formula	space group	functional	remark	result
CuAl	P212121, no. 19	r2SCAN	-	states at the Fermi level 0.25 per eV per atom
Rb2TeSe2	Imm2, no. 44	r²SCAN+rVV10	-	hole mass (along c) 0.83 m_e; hole mass (along a) 1.6 m_e; hole mass (along b) 2.6 m_e
C7H7NS4W	P-1, no. 2	r²SCAN+rVV10	-	formation energy -0.12 eV/atom
BaCaInGa	F-43m, no. 216	r2SCAN	metallic, and in good metals electrons carry most of the heat	bulk over shear modulus 1.91; longitudinal sound speed 3.36 km/s; transverse sound speed 1.87 km/s; mean sound speed 2.08 km/s; Debye temperature 196 K; minimum lattice thermal conductivity 0.40 W/(m K)